When the reaction Al(CH3)3* → Al(CH3)2* + CH3* on Mo(321) precovered with 5.4 Al per nm² (1.11 nm² cell) is calculated with optB88-vdW//rev-vdW-DF2 (remark: the same calculation in rev-vdW-DF2 missed its lab check on clean surfaces' barriers; the barrier may be too low, as DFT didn't follow the whole path), the apparent activation energy relative to the gas-phase reactant is -1.48 eV.

We ran r²SCAN+rVV10//rev-vdW-DF2 on the surface reaction CH₃OH_ads → CH₃O_ads + H_ads on Ru(0001) with 9.8 × 10¹⁴ cm⁻² of preadsorbed CO (lateral cell area: 1.02 nm²) (remark: the same calculation in rev-vdW-DF2 missed its lab check on clean surfaces' barriers; the barrier may be too high, as the path starts above the reactants' lowest state; any barrier to entering the layer is left out) and found that its apparent activation energy relative to the gas-phase reactant is -0.16 eV.

We ran optB88-vdW//rev-vdW-DF2 on the reaction Si2H6* → SiH3SiH2* + H* on Ir(211) precovered with 12.8 F per nm² (1.09 nm² cell) (remark: the same calculation in rev-vdW-DF2 missed its lab check on clean surfaces' barriers; the layer rearranges into a higher form than its reference, and a lower one may exist; the barrier may be too low, as DFT didn't follow the whole path; an earlier saddle may be higher) and found that its apparent activation energy relative to the gas-phase reactant is -0.68 eV.

When hydrogen loss from adsorbed N₂H₄ (N₂H₄* → NH₂NH* + H*) on the Rh(211) slab carrying 1.7 preadsorbed C5H4Me groups per nm² (lateral cell area: 1.78 nm²) is calculated with RPBE//rev-vdW-DF2 (remark: the layer has a lower arrangement that the search missed; any barrier to entering the layer is left out), the apparent activation energy relative to the gas-phase reactant is 0.06 eV.